{"formula": "GaAl₂Sb₃", "sg": "Cc, monoclinic", "xc": "HSE06 with spin–orbit coupling", "intrinsic thermopower along the most conductive direction at 900 K [uV/K]": -254, "Seebeck coeff. (intrinsic, 2nd most conductive direction, 900 K) [uV/K]": -93, "thermoelectric power of the undoped crystal along its least conducting principal axis at 900 K [uV/K]": -107}
{"formula": "CaMn2PN", "sg": "Cmcm", "case": "at 600 K", "xc": "r2SCAN", "third-order force as a percentage of the second-order force for classical thermal displacements": 24, "four-phonon percentage of the total scattering rate of heat-carrying phonons": 7, "percentage of lattice thermal conductivity from wave-like tunnelling": 5}
{"formula": "Ho2Pd2Pb", "sg": "P4/mbm", "xc": "r2SCAN", "phonon energy ħω below which 50% of the resistivity ρ(77 K) arises [meV]": 8.3}
{"formula": "AcOCl (actinium oxychloride)", "sg": "P4/nmm, tetragonal", "xc": "r2SCAN", "static relative permittivity": 13}